DFT results

PtO2N2 (R-3m) by HSE06 -> calculated least direct gap 3.97 eV, calculated band gap with spin-orbit coupling 3.39 eV, calculated least direct gap with spin-orbit coupling 3.95 eV
B2O4Sr (Cc, #9) by r2SCAN -> calculated least direct gap 6.48 eV
C16H11Cl2CuN3O2 (P-1) by HSE06 -> calculated least direct gap 3.29 eV
C22H28F2O9 (C2, #5) by HSE06 -> calculated least direct gap 5.00 eV, calculated band gap with spin-orbit coupling 5.00 eV
YCuSnS3 (Cmcm) by HSE06 -> calculated least direct gap 2.37 eV, calculated band gap with spin-orbit coupling 2.01 eV, calculated least direct gap with spin-orbit coupling 2.36 eV
Ac2BiH3 (C2/m, #12) by r2SCAN -> calculated least direct gap 1.24 eV, calculated band gap with spin-orbit coupling 0.68 eV
Li2O3U (Cmmm, #65) by HSE06 -> calculated least direct gap 2.75 eV
Br4CuKLi (P-1, #2) by r2SCAN+rVV10 -> calculated least direct gap 0.85 eV
AuI4LiO12 (P-1, #2) by HSE06 -> calculated least direct gap 3.21 eV, calculated band gap with spin-orbit coupling 3.15 eV, calculated least direct gap with spin-orbit coupling 3.26 eV
Hf2N2O (P21/c, #14) by HSE06 -> calculated least direct gap 3.31 eV, calculated band gap with spin-orbit coupling 3.30 eV, calculated least direct gap with spin-orbit coupling 3.30 eV
BaNiO6Se2 (Pnma, #62) by HSE06 -> calculated least direct gap 5.18 eV
HoCrBr6 (C2) by HSE06 (remark: 4f levels left out) -> calculated least direct gap 3.24 eV
K2TlZn2F7 (I4/mmm) by HSE06 -> calculated least direct gap 5.76 eV, calculated band gap with spin-orbit coupling 5.44 eV, calculated least direct gap with spin-orbit coupling 5.51 eV
Dy3Ga5O12 garnet by HSE06 (remark: 4f levels left out) -> calculated least direct gap 5.29 eV
Sr4AsNTe (Cmcm) by r2SCAN+rVV10 -> calculated least direct gap 0.77 eV, calculated band gap with spin-orbit coupling 0.63 eV
C16H15N5O (P-1, #2) by r2SCAN+rVV10 -> calculated least direct gap 2.71 eV
Br6CdCs2Cu2 (C2/m, #12) by HSE06 -> calculated least direct gap 1.81 eV, calculated band gap with spin-orbit coupling 1.80 eV
otavite (CCdO3) by HSE06 -> calculated least direct gap 5.63 eV, calculated band gap with spin-orbit coupling 4.74 eV
KAl3(SO4)2(OH)6 (R-3m) by r2SCAN -> calculated least direct gap 7.03 eV
CsMnO4P (Pna21, #33) by HSE06 -> calculated least direct gap 4.97 eV
Rb3NaAg2H6 (P-3m1) by HSE06 -> calculated least direct gap 3.07 eV, calculated band gap with spin-orbit coupling 2.84 eV
CrMoO4 (Cmmm, #65) by GW (G0W0@HSE06) -> calculated least direct gap 1.32 eV, calculated band gap with spin-orbit coupling 1.09 eV, distance between the two spins' valence tops 1.58 eV, distance between the two spins' conduction bottoms 0.87 eV, quasiparticle weight at valence top 0.77, quasiparticle weight at conduction bottom 0.77
Cs2PbV3F12 (C2/m) by HSE06 -> calculated least direct gap 1.01 eV, calculated band gap with spin-orbit coupling 1.01 eV
AgCa2S4Sb (Fmm2, #42) by HSE06 -> calculated least direct gap 1.49 eV, calculated band gap with spin-orbit coupling 1.42 eV, calculated least direct gap with spin-orbit coupling 1.42 eV
LiAg2IBr6 (P1) by HSE06 -> calculated least direct gap 1.43 eV, calculated band gap with spin-orbit coupling 1.32 eV, calculated least direct gap with spin-orbit coupling 1.32 eV
CoRbS3Ta (P21/m, #11) by HSE06 -> calculated least direct gap 0.92 eV
Rb2PuI2Cl4 (C2/m) by HSE06 -> calculated least direct gap 2.06 eV
F8MgNa2Rh (Cmmm, #65) by HSE06 -> calculated least direct gap 2.28 eV
AgAl3As2Te2 (P-4m2, #115) by GW (G0W0@r2SCAN) -> calculated least direct gap 1.97 eV, quasiparticle weight at valence top 0.78, quasiparticle weight at conduction bottom 0.80, calculated band gap with spin-orbit coupling 1.81 eV, calculated least direct gap with spin-orbit coupling 1.85 eV
ClLi7N2 (R-3m, #166) by r2SCAN -> calculated least direct gap 2.05 eV
BaCuO2 (P3121, #152) by HSE06 -> calculated least direct gap 1.68 eV
CrK4N2O10 (P21/c, #14) by r2SCAN -> calculated least direct gap 3.41 eV